Calculated properties

* a single Bi adatom at a B step (with a triangular microfacet) of Rh(111): transition-state theory on r2SCAN+rVV10 with PBEsol's prefactor (remark: this method missed its lab check on barriers; the slab's magnetism may be an artefact) rate per path of descending the step by a hop (25 °C) 4.3 s⁻¹, rate per path of descending the step by a hop (100 °C) 860 s⁻¹, rate per path of descending the step by a hop (250 °C) 360000 s⁻¹, rate per path of descending the step by a hop (400 °C) 1e+07 s⁻¹